First-principles data

Crystal; Symmetry; Case; Functional; Remark; Result
β-Si3N4(0001) with 6.0 Cl and 6.0 NH per nm²; -; etch step (*N)2(*NH)SiCl + HF(g) + NH3(g) → (*N)2SiClF + *NH2 + NH3(g) (HF breaking the Si-N back bond (to *NH), with NH3 as the proton's relay), 1.50 nm² cell; HSE06-D3(BJ)//r²SCAN+rVV10; "r2SCAN+rVV10 missed its lab check on barriers; other bonds change too; the path runs on past a lower adduct; the saddle may be that of another motion"; "activation barrier (from an intermediate) 2.70 eV; transition-state energy (relative to the separated reactants) 1.28 eV; reverse barrier (from an intermediate) 1.56 eV; overall barrier (largest rise from any state to a later one, desorption included) 2.86 eV"
initially bare (110) surface of rutile SnO2 after exchanging 7.0 oxygen atoms per square nanometer for 2 fluorine atoms apiece; -; 1.29 nm^2 surface supercell; r²SCAN+rVV10; "a rebuilt layer, which a real surface needn't reach; sensitive to the slab's thickness"; "mean Bader charge before the modification (lifted surface Sn bonded to 6 F of the added atoms) 2.57 e; mean Bader charge after the modification (lifted surface Sn bonded to 6 F of the added atoms) 2.79 e"
F-terminated α-Al2O3(0001) (15.3 F/nm²); -; reaction Al(CF3COO)2* + F* → Al vacancy + AlF(CF3COO)2(g) at a top Al atom (originally bonded to 3 O and 3 F), 1.37 nm^2 surface supercell; r²SCAN+rVV10; "not checked against measurements; a state may be metastable"; desorption energy of the etch product 3.00 eV
cleavage of hydrogen from surface-bound AlHF, with AlF and H both staying adsorbed, on Ni2Al3(10-11) terminated by aluminum; -; -; RPBE//rev-vdW-DF2; this method puts whole depositions too far uphill; reaction energy (each species adsorbed separately) -0.28 eV
CH3CHOH on Rh(111) with 1.9 preadsorbed MeCp ligands per nm²; -; cell cross-section 1.57 nm^2; r²SCAN+rVV10//rev-vdW-DF2; "the same calculation in rev-vdW-DF2 missed its lab check on clean surfaces; the slab's lower magnetic state isn't used"; formation energy (against CH4(g), H2O(g) and H2(g)) 1.47 eV
cubic VC (vanadium(IV) carbide); Fm-3m; under uniaxial tension along [100], all other stress components relaxed; PBEsol; past the first instability in r2SCAN; "true tensile stress (at 20% tensile strain) 42.4 GPa; true tensile stress (at 22.5% tensile strain) 41.2 GPa"
beta-Ga2O3 (C2/m) containing 1.6×10²¹ tantalum atoms per cubic centimeter in place of 4.17% of its gallium atoms; -; neutral dopant in a periodic supercell, site coordinated by 6 O, undoped r2SCAN lattice parameters, Cs site symmetry, without SOC; LAK on r²SCAN geometries; the same calculation in HSE06 missed its lab check; "Fermi level above the valence band edge 4.660 eV; rise of the absorption edge 1.428 eV; optical effective mass of the electrons 0.502 m_e; unscreened plasma energy 2.09 eV"
clean Si(100) surface with the p(2×2) buckled-dimer reconstruction; -; one impact of a neutral 50 eV Ar atom, incident at 55° from the normal, on a line that passes 1.52 Å from Si 0.7 Å below the top and 1.34 Å from Si 1.4 Å below the top, slab at 0 K, depths below the host's highest atom, negative above it; r²SCAN molecular dynamics; one trajectory, not a mean; "kinetic energy of the projectile (at 0.8 fs) 49.99 eV; kinetic energy of the projectile (at 5 fs) 49.96 eV; kinetic energy of the projectile (at 9.2 fs) 49.92 eV; kinetic energy of the projectile (at 13.4 fs) 49.92 eV; kinetic energy of the projectile (at 17.6 fs) 49.95 eV; kinetic energy of the projectile (at 21.8 fs) 49.84 eV"
N2H4 on the bare Y2O3(111) surface, bixbyite structure; -; molecularly adsorbed at 0.52 per nm²; ωB97M-V//r²SCAN+rVV10; -; adsorption energy (negative if bound) -1.54 eV
tetragonal IrO2 (iridium(IV) oxide); P4_2/mnm; La diffusing by the vacancy mechanism, replacing iridium, with an iridium-site vacancy as its partner; optB86b-vdW on r²SCAN geometries; "not checked against measurements; a structure wasn't relaxed in its final electronic state; activation energies built on it missed their lab check"; "migration barrier (along [001]) 4.54 eV; upper bound on the migration barrier (in all three dimensions) 4.72 eV; top of the highest hop in which the guest moves (above the lowest guest-vacancy pair) 2.35 eV"
Ru(10-11) covered with a layer of atomic N; -; 10.6 × 10¹⁴ N atoms/cm²; RPBE on rescaled rev-vdW-DF2 geometries; "the same calculation in rev-vdW-DF2 missed its lab check on pure metals; metastable, as a structure with two adatoms bonded lies lower"; mean adsorption energy per N atom (N taken from gaseous NH3 minus 3/2 H2, negative if exothermic) 0.76 eV
perovskite SrZrO3:Nb,N (1 Nb_Zr + 1 N_O per 8 f.u.); -; stress-free P1 cell, most stable ordering found, pseudocubic frame with a ≤ b ≤ c; r²SCAN+rVV10; not checked against measurements; "lattice constant a 4.079 Å; lattice constant b 4.086 Å; lattice constant c 4.115 Å; volume per formula unit 68.58 Å³; mean bond angle at the anions that join octahedra 156.5 degrees; largest deviation of a cell angle from 90° 0.3 degrees"
the product complex of the gas-phase ligand exchange Hf(N(CH3)2)4 + Al(CH3)3 → Hf(N(CH3)2)3(CH3) + Al(N(CH3)2)(CH3)2; -; singlet; ωB97X-D3(BJ); -; "Al-N distance (bond that the reaction forms) 1.93 Å; Al-N Mayer bond order (bond that the reaction forms) 0.62"
ScAl; Pm-3m; Ta on Al's site; r²SCAN; not checked against measurements; solution energy (against bulk Ta and bulk Al) 0.61 eV
ordered Hf0.5Zr0.5O2; P2_1; Rh atom occupying a Hf lattice site, ordered alloy; r²SCAN with HSE06 band edges; "not converged with the cell's size; less sure for a partly filled d or f shell; a charge may not be stable; the carriers may be the host's own; the host's gap may be too narrow"; "transition level above valence band (+3/+2) 0.02 eV; transition level below conduction band (+3/+2) 5.69 eV"
orthorhombic antipolar Hf0.25Zr0.75O2 (space group No. 61, Pbca) containing lanthanum on 6.25% of its cation sites and charge-balancing oxygen vacancies on 1.56% of its O sites; -; fully relaxed Zr23Hf7La2O63 supercell, one special quasi-random structure; HSE06 on r²SCAN+rVV10 geometries; not checked against measurements; calculated band gap (counting any defect levels) 5.11 eV
non-crystalline In–Ga–Zn oxide with [In]:[Ga]:[Zn] = 1:2:1; -; mean spectrum of 8 random O atoms, defect-free quenched configuration #5, spectral broadening 1 eV, measured ZnO peak used as the energy calibration standard; LAK with a full core hole on r²SCAN geometries; "not checked against measurements; a learned potential made the glass"; peak cross-section of the O K-edge absorption (the only peak) 0.93 Mb
4H-SiC; P63mc; Be on Si's site next to F on C's site, 4H polytype, charge 0, spin 1/2, on the hexagonal site of Si and the quasi-cubic site of C, about C1 symmetry, nucleus: Be with 3 C at 1.79 to 1.80 Å, part of the defect, 3.58 Å from the atom with the most spin; PBEsol on HSE06 geometries; this charge is never the stable one; "isotropic ⁹Be hyperfine coupling a -0.54 MHz; axial ⁹Be hyperfine coupling b (A∥ = a + 2b) -0.43 MHz; quadrupole coupling eQVzz/h of ⁹Be 2.16 MHz; net spin on the atom (in its Voronoi cell) 0.026 electrons"
H-covered Ge(100)-(2×1) at 1 ML (one H per dimer atom); -; reaction Ge-H* + SiH2Cl2 → Ge-Cl* + SiH3Cl (ligand's swap with surface hydrogen), periodic surface cell, 1.28 nm²; RPBE//r²SCAN+rVV10; not checked against measurements; "adsorption energy before reaction (negative if bound) 0.26 eV; reaction energy (from the separated reactants to the separated products) 0.16 eV; reaction energy (from the separated reactants to the adsorbed products, before desorption) 0.30 eV; desorption energy of the gaseous product -0.14 eV"
amorphous In-Ga-Zn oxide (In:Ga:Zn = 1:1:4); -; O atom (bonded to 1 In, 1 Ga and 1 Zn at 1.84 to 2.20 Å), defect-free, quenched sample 6; LAK on r²SCAN geometries; "such values missed their lab check; a learned potential made the glass"; quadrupole coupling C_Q of ¹⁷O 3.42 MHz
gaseous W(CF3)F5; -; name: pentafluoro(trifluoromethyl)tungsten; G0W0@ωB97X-D3(BJ)//ωB97X-D3(BJ); not checked against measurements; "binding energy of occupied level 7 (counted from the highest, with levels of like energy grouped) 17.4 eV; binding energy of occupied level 8 (counted from the highest, with levels of like energy grouped) 18.5 eV; binding energy of occupied level 9 (counted from the highest, with levels of like energy grouped) 19.1 eV; binding energy of occupied level 10 (counted from the highest, with levels of like energy grouped) 20.3 eV; binding energy of occupied level 11 (counted from the highest, with levels of like energy grouped) 20.7 eV; binding energy of occupied level 12 (counted from the highest, with levels of like energy grouped) 23.9 eV"
tetragonal ordered In0.5Al0.5P; P-4m2; As in an interstitial position, under the most favourable growth conditions for the dopant, Δμ_As = -0.02 eV relative to the elemental phase; r²SCAN with HSE06 band edges; "a lower state may be missing; not checked against measurements"; "formation energy with Fermi level at valence band top (charge +2) 2.22 eV; formation energy with Fermi level at valence band top (charge +1) 2.23 eV; formation energy with Fermi level at valence band top (charge 0) 3.31 eV; formation energy with Fermi level at valence band top (charge -1) 4.89 eV; formation energy with Fermi level in mid gap 3.31 eV"
2H-WS2; P63/mmc; Pd on W's site; DD-RSH-CAM; unreliable, as a larger cell changes the relaxation energy greatly; relaxation energy (electron capture at charge 0) 0.15 eV
oxygen interstitial close to the amorphous ZrO2/amorphous Al2O3 interface; -; 2.7 Å deep in amorphous Al2O3 measured from interface 1, +2 state with 1 Al and 1 O neighbours, -2 state with 2 Al and 1 Zr neighbours; r²SCAN; "one site in one model; the same calculation in HSE06 missed its lab check"; transition level above valence band of amorphous ZrO2 (+2/0) 0.54 eV
Sr-Ta co-doped m-Hf0.5Zr0.5O2 (P21/c), 3.12 cat% Sr and 6.25 cat% Ta; -; fully relaxed Zr15Hf14Ta2SrO64 supercell, one special quasi-random structure; r²SCAN+rVV10; not checked against measurements; mean optical permittivity 4.77
a-In2O3; -; reaction In-O + NH3 → In-NH2 + H-O of one molecule with one In-O bond, attack at the In of one InO5 unit, on a typical 2.15 Å bond whose leaving O is shared by 4 In at 99°, 102° and 107° to it; r²SCAN+rVV10; "barely checked against measurements; a learned potential made the glass; other bonds change too; probably about 0.2 eV too low, to judge by coupled cluster on molecules; the search is unsure in glasses with a metal; includes the molecule's move from another atom, where it may react more easily; next to no barrier is left with zero-point energy; the attacked bond doesn't fully break"; activation barrier (from the molecule's lowest state beside the bond) 0.02 eV
non-crystalline In–Ga–Zn oxide with [In]:[Ga]:[Zn] = 2:1:1; -; O atom (neighbours Ga at 1.89 Å (which has 5 O), In at 2.14 Å (6 O), In at 2.18 Å (6 O), In at 2.48 Å (6 O)), defect-free quenched configuration #8, spectral broadening 1 eV, measured ZnO peak used as the energy calibration standard; LAK with a full core hole on r²SCAN geometries; "such values missed their lab check; a learned potential made the glass"; "onset of the O K-edge absorption (where the cross-section reaches 0.25 Mb) 532.09 eV; centroid of the O K-edge absorption (over 528 to 548 eV) 538.39 eV; peak energy of the O K-edge absorption (1st of 3 peaks) 533.9 eV; peak energy of the O K-edge absorption (2nd of 3 peaks) 536.4 eV; peak energy of the O K-edge absorption (3rd of 3 peaks) 539.1 eV"
amorphous gallium zinc oxide with an atomic Ga:Zn ratio of 1:5; -; "Zn atom (bonded to 3 O and 1 H; to 4 O without the defect; 1.74 Å from the defect) at an O vacancy holding two H (charge 0; as two H on metals; the missing O was bonded to 1 Ga and 3 Zn; nearest metals Ga at 1.6 Å, Zn at 2.1 Å, Zn at 2.2 Å, Zn at 3.0 Å and Zn at 3.5 Å)"; r²SCAN; "such values missed their lab check; a learned potential made the glass; includes a lasting rearrangement of the glass"; "quadrupole coupling C_Q of ⁶⁷Zn -17.5 MHz; field-gradient asymmetry η 0.37"
amorphous InGaZnO4 slab bearing 6.9 OH per square nanometer of surface; -; "band of the C-C stretch of CH3 bonded to C (mixed with the O-C stretch of CH bonded to two C and O; the lower in wavenumber of 2 such; one mode per cell) at the reacting site before the step O-AlMe(OiPr)* + H2O → O-Al(OH)(OiPr)* + CH4 (earlier: AlMe2(OiPr) monomer binds at O-H and loses Me as CH4), supercell cross-section 1.2 nm²"; rev-vdW-DF2; "such values missed their lab check in r2SCAN+rVV10; one small patch, and a learned potential made the glass"; harmonic wavenumber 813 cm-1
ferroelectric Pca2_1 Hf0.5Zr0.5O2(001) film sandwiched between Mo(110) electrodes under short-circuit conditions; -; 8 cation planes thick, ordered alloy, bcc Mo strained to fit the film, abrupt single-domain model, polarization counted from cubic fluorite, with V in place of all the outermost cations and 1/2 O added for each outermost cation at its top interface, polarized toward the top interface; LDA on r²SCAN+rVV10 geometries; "not checked against measurements; sensitive to spin"; out-of-plane electric field in the film (negative if it opposes the polarization) 3.5 MV/cm
otherwise adsorbate-free GaP(110); -; "reaction AsH3(g) + CH3* → AsH2* + CH4(g) (exchange with a surface group; the molecule's H atom bonds to the surface group's C atom, and the rest of the molecule stays on the surface) at a surface Ga atom, a neighbouring P is H-terminated, 1.25 nm² supercell"; HSE06-D3(BJ)//r²SCAN+rVV10; its k-points omit Γ, so the gap may be too wide; lowest unoccupied level of the slab (after the step, with any gaseous product gone, relative to vacuum) -3.64 eV
gas-phase reaction In(C5Me5) → In + C5Me5; -; -; a collision-limit estimate on r²SCAN-D4//PBE0-D3(BJ); "not checked against measurements; spin-orbit coupling is treated only roughly"; "log10 of an upper bound on the high-pressure rate constant in s⁻¹ (200 °C) -12.0; log10 of an upper bound on the high-pressure rate constant in s⁻¹ (300 °C) -7.0; log10 of an upper bound on the high-pressure rate constant in s⁻¹ (400 °C) -3.5"